{"compound": "TaS₂", "system": "atomically thin sheet, under an in-plane biaxial strain of -1.6%", "method": "PW91", "DOS within ~0.2 eV of E_F [states/eV per atom]": 0.724}
{"compound": "MoCrC₂", "space_group": "P6₃/mmc, No. 194", "method": "DFT (r2SCAN)", "remark": "doubtful: the average over energy may be far from the value at the Fermi level itself, and can even change the other way", "DOS within ~0.2 eV of E_F [states/eV per atom]": 0.298}